When Mg on Si's site next to a vacancy of O in α-quartz SiO2 [P3221] (net spin 0 μB at charge +2 and 1 μB at charge +1, in a metastable form at charge +1) is calculated with HISS (remark: it has rearranged away from the named sites; a lower electronic state was found; an unsure charge correction; the carrier changes its orbital on the way; one vibration describes it poorly; such barriers missed their lab check, and real ones can be far lower), the Marcus capture barrier (electron capture at charge +2) is 0.15 eV, the classical capture barrier from the configuration-coordinate curves (hole capture at charge +1) is 0.58 eV and the Marcus capture barrier (hole capture at charge +1) is 0.29 eV.

We ran r2SCAN molecular dynamics on one impact of a neutral 25 eV Ar atom on hydroxylated monoclinic HfO2(-111), with 2.3 terminal OH, 2.3 bridging OH and 2.3 H2O per nm² (normal incidence, b(H) = 1.16 Å and b(O) = 1.18 Å, with H 0.2 Å above and O 0.3 Å below the top, T_s = 0 K, taken at maximum projectile force) (remark: the total energy wasn't well conserved; one trajectory, not a mean) and found that its kinetic energy of the projectile is 1.37 eV.

We ran HSE06//r2SCAN+rVV10 on the removal of one surface atom as SiH4(g) on 4H-SiC(000-1), with one H on each top C atom, after adsorbing 4.1 H per nm² (0.98 nm² cell) (remark: not checked against measurements; a rebuilt layer, which a real surface needn't reach; an upper bound; on the hexagonally stacked one of this polytype's two terraces) and found that its removal energy (at the easiest site found, with any ligands taken from the surface) is 5.61 eV.

When outward diffusion of F at the Mo(100) surface (1.3 F atoms/nm², from its most stable site up to 2.15 Å deep to that on the surface) is calculated with rev-vdW-DF2 + harmonic transition-state theory (remark: not checked against measurements), the log10 of the rate constant in s⁻¹ (200 °C) is 8.8, the log10 of the rate constant in s⁻¹ (300 °C) is 9.4 and the log10 of the rate constant in s⁻¹ (400 °C) is 9.8.